First-principles data

According to RPBE, diffusion of the pair of substitutional In and a vacancy on Ni sites along the Σ5 (310)[001] symmetric tilt grain boundary in CsCl-type NiAl (remark: not checked against measurements) has a segregation energy from the same defect in bulk NiAl (negative if bound) of -2.45 eV.